Computed values

Within r²SCAN+rVV10, pentakis(dimethylamido)tantalum adsorbed on a full inhibitor layer of (dimethylamino)trimethylsilane (bound by SiMe3(NMe2) → SiC5H14N* + ½ H2; 1.9 per nm²) on bare Ru(0001) (1.57 nm² cell) is found to have a closest H···H contact between the adsorbed molecule and the inhibitor layer of 2.08 Å, a height of the precursor's Ta relative to the undisturbed layer's topmost non-H atom of 3.1 Å and an adsorbate net charge from Bader analysis of 0.00 e. Bis(ethylbenzene)molybdenum adsorbed on a full inhibitor layer of pyridine (bound by pyridine → C5H4N* + ½ H2; 4.7 per nm²), less one molecule per cell, on bare (110) face of tungsten (simulation cell cross-section 1.48 nm²) was studied in r²SCAN+rVV10, where its closest H···H contact between the adsorbed molecule and the inhibitor layer equals 2.19 Å, its height of the precursor's Mo relative to the undisturbed layer's topmost non-H atom equals 2.6 Å and its adsorbate net charge from Bader analysis equals 0.07 e.